Computed values

compound & symmetry & system & functional & remark & result \\
\hline
Zn2SnGeP4 & I-4 & - & DFT-r2SCAN & - & hole polaron mass 0.42 m_e \\
tetragonal TaMn$_2$Ni$_9$ & P4/mmm & - & r²SCAN with spin–orbit coupling & - & magnetic anisotropy constant -0.089 MJ/m³; magnetic anisotropy energy -0.013 meV per magnetic atom \\
hexagonal MoMnP & P$\bar{6}$2m & - & DFT-r2SCAN & - & Curie Weiss temperature 43 K \\
monoclinic BaYAuTe$_3$ & P2$_1$/m & 197Au Mössbauer spectroscopy & r²SCAN+rVV10 & - & quadrupole splitting (Au) 0.40 mm/s; field gradient Vzz (Au) 3.47 ×10²¹ V/m²; field gradient's asymmetry (Au) 0.74 \\
monoclinic AgMgPdF$_6$ & C2/c & - & DFT-r2SCAN & - & magnetic moment 0.11 μB/atom \\
Ni14IrGe & Amm2 & - & DFT-r2SCAN & - & field gradient Vzz (Ir) -7.72 ×10²¹ V/m²; field gradient's asymmetry (Ir) 0.03; quadrupole coupling size (Ir) 152 MHz; highest NQR line (Ir) 76.1 MHz \\
monoclinic VFe$_2$Pd$_6$ & C2/m & - & r²SCAN with spin–orbit coupling & - & magnetic anisotropy constant 0.49 MJ/m³; magnetic anisotropy energy 0.13 meV per magnetic atom; magnetic anisotropy field 2.6 T; magnetic hardness parameter 1.64; bound on the energy product 45 kJ/m³ \\
hexagonal Zr$_4$AuC$_2$P & P$\bar{6}$m2 & 197Au Mössbauer spectroscopy & DFT-r2SCAN & - & quadrupole splitting (Au) -2.27 mm/s; field gradient Vzz (Au) -21.4 ×10²¹ V/m²; field gradient's asymmetry (Au) 0.00 \\
tetragonal MgMnPd$_{14}$ & P4/mmm & - & r²SCAN with spin–orbit coupling & - & orbital moments (spins along c, Mn) 0.013 μB; orbital moments (spins along a, Mn) 0.015 μB \\
trigonal SrIrTeO$_6$ & P$\bar{3}$1c & - & DFT-r2SCAN & - & field gradient Vzz (Ir) -31.0 ×10²¹ V/m²; field gradient's asymmetry (Ir) 0.31 \\
Hg2CdTe2Se & Cmc21 & - & r²SCAN+rVV10 & - & field gradient Vzz (Hg) -1.96 ×10²¹ V/m²; field gradient's asymmetry (Hg) 0.70; quadrupole coupling size (Hg) 18.3 MHz; highest NQR line (Hg) 9.89 MHz \\
SnP2Se3S3 & R3 & - & r²SCAN+rVV10 & - & rms displacement at 298 K (Sn, c) 0.130 Å; rms displacement at 298 K (Sn, perpendicular to c) 0.096 Å; rms displacement at 298 K (P, c) 0.116 Å; rms displacement at 298 K (P, perpendicular to c) 0.092 Å; rms displacement at 298 K (Se, c) 0.141 Å; rms displacement at 298 K (Se, perpendicular to c) 0.111 Å \\
Nb3Mn8Ir & P3m1 & 193Ir Mössbauer spectrum & DFT-r2SCAN & - & quadrupole splitting (Ir) -0.74 mm/s; field gradient Vzz (Ir) -4.33 ×10²¹ V/m²; field gradient's asymmetry (Ir) 0.84 \\
cubic Cu$_3$TaS$_4$ (110)/cubic Ge (110) & - & - & r²SCAN+rVV10 & - & work of separation 0.72 J/m²; interface dipole 1.28 eV \\
orthorhombic GdOs$_2$CP & Cmcm & - & DFT-r2SCAN & - & quadrupole coupling size (Os) 165 MHz; highest NQR line (Os) 84.4 MHz; field gradient Vzz (P) -0.48 ×10²¹ V/m²; field gradient's asymmetry (P) 0.84 \\
monoclinic MgV$_2$O$_6$ & C2/c & hole carriers & HSE06 with spin–orbit coupling & - & Seebeck coefficient at 600 K (doping 1e+18 per cm³) 772 μV/K; Seebeck coefficient at 600 K (doping 1e+19 per cm³) 574 μV/K; Seebeck coefficient at 600 K (doping 1e+20 per cm³) 376 μV/K; Seebeck coefficient at 600 K (doping 1e+21 per cm³) 188 μV/K \\
skutterudite IrSb$_3$ & - & geometry optimized with r2SCAN & G0W0@r²SCAN & - & calculated band gap 0.51 eV \\
tetragonal ZrGeTe & P4/nmm & - & HSE06 with spin–orbit coupling & - & undoped Seebeck coefficient (a, 300 K) 2 μV/K; undoped Seebeck coefficient (a, 600 K) 1 μV/K; undoped Seebeck coefficient (a, 900 K) 3 μV/K \\
C2/m Nb2Se(001) on I23 Bi12SiO20(110) & - & - & r²SCAN+rVV10 with HSE06 band edges & this method failed a lab check: a barrier's change between two metals on one substrate & electron barrier -0.04 eV \\
F-43m BAs(111)B on F-43m BeS(111)A, fit 4 & - & - & r²SCAN+rVV10 & - & interface dipole -0.15 eV \\
Sr3Ag2Fe2O5Se2 & I4/mmm & - & DFT-r2SCAN & - & vibrational free energy (298 K) -8 meV/atom \\
marcasite FeS$_2$ & Pnnm & P on the S site ($\mathrm{P_{S}}$) & DFT-HSE06 & - & transition level above valence band (0/-1) 0.99 eV; transition level below conduction band (0/-1) 1.25 eV \\
hexagonal WC (11$\bar{2}$0) on trigonal GaAsO$_4$ (01$\bar{1}$2) & - & - & r²SCAN+rVV10 with HSE06 band edges & this method failed a lab check: a barrier's change between two metals on one substrate & electron barrier 0.96 eV; hole barrier 4.35 eV \\
monolayer ZrSe2 on 1T-TaS2 & - & - & r²SCAN+rVV10 & - & change of vacuum level on adding the sheet 0.003 eV \\
Na3Co2PdO6 & C2 & - & r²SCAN+U & - & electron mass (at 12° from [101]) 2.7 m_e; electron mass (along b) 2.8 m_e; electron mass (at 15° from [10−1]) 4.8 m_e \\
tetragonal IrPt$_3$ & P4/nmm & - & DFT-r2SCAN & - & field gradient Vzz (Ir) -2.76 ×10²¹ V/m²; field gradient's asymmetry (Ir) 0.00; quadrupole coupling size (Ir) 54.4 MHz; highest NQR line (Ir) 27.2 MHz \\
hexagonal Ce$_5$AgSn$_3$ & P6$_3$/mcm & - & DFT-r2SCAN & - & field gradient Vzz (Sn) -3.47 ×10²¹ V/m²; field gradient's asymmetry (Sn) 0.19 \\
sulvanite-type Cu$_3$VSe$_4$ & - & n-type carriers & HSE06 with spin–orbit coupling & - & Seebeck coefficient at 900 K (doping 1e+18 per cm³) -834 μV/K; Seebeck coefficient at 900 K (doping 1e+19 per cm³) -638 μV/K; Seebeck coefficient at 900 K (doping 1e+20 per cm³) -440 μV/K; Seebeck coefficient at 900 K (doping 1e+21 per cm³) -246 μV/K \\
LaMn2GeN & Cmcm & - & r²SCAN with spin–orbit coupling & - & orbital moments (spins along b, Mn) 0.010 μB; orbital moments (spins along a, Mn) 0.007 μB \\
amorphous SiN$_{1.333}$ & - & N-site vacancy ($\mathrm{V_{N}}$), site average & DFT-HSE06 & this method failed its lab check in oxides; a learned potential made the glass & transition level above valence band (+1/0) 2.41 eV; transition level below conduction band (+1/0) 1.80 eV; transition level above valence band (0/-1) 2.58 eV; transition level below conduction band (0/-1) 1.63 eV; transition level above valence band (+1/-1) 2.50 eV; transition level below conduction band (+1/-1) 1.71 eV \\
tetragonal CaScHfPt$_2$ & I$\bar{4}$m2 & - & DFT-r2SCAN & - & field gradient Vzz (Hf) 15.0 ×10²¹ V/m²; quadrupole coupling size (Hf) 1220 MHz; highest NQR line (Hf) 261 MHz \\
monoclinic Cs$_2$LiMn(CN)$_6$ & C2/m & - & DFT-r2SCAN & - & calculated least direct gap 0.58 eV \\